DFT results

HSE03 gives SnTi₂ [#194] a shear modulus (Hill average) of 70.72 GPa, a Young's modulus (Hill average) of 178.9 GPa, an elastic constant C11 of 234.8 GPa, an elastic constant C12 of 106.0 GPa, an elastic constant C13 of 47.10 GPa and an elastic constant C33 of 274.1 GPa.
DFT (r2SCAN) gives SnZnK₂Se₄ [#121] a shear modulus (Hill average) of 15.79 GPa, a Young's modulus (Hill average) of 39.16 GPa, an elastic constant C11 of 42.82 GPa, an elastic constant C12 of 14.12 GPa and an elastic constant C13 of 9.47 GPa.
PET-MAD-S 1.6 (machine-learned potential) gives Mg₃Zn₃Se₅Te [#12] a shear modulus (Hill average) of 32.85 GPa, a Young's modulus (Hill average) of 77.95 GPa, a Poisson's ratio (Hill average) of 0.186, a longitudinal speed of sound in a polycrystal of 4.021 km/s, a transverse speed of sound in a polycrystal of 2.496 km/s and an elastic Debye temperature of 298.0 K.
SevenNet-0 (machine-learned potential) gives Ni₆Mn₂Co [#12] a shear modulus (Hill average) of 52.50 GPa, a Young's modulus (Hill average) of 140.7 GPa, a Poisson's ratio (Hill average) of 0.340, a longitudinal speed of sound in a polycrystal of 5.002 km/s, a transverse speed of sound in a polycrystal of 2.462 km/s and an elastic Debye temperature of 369.0 K.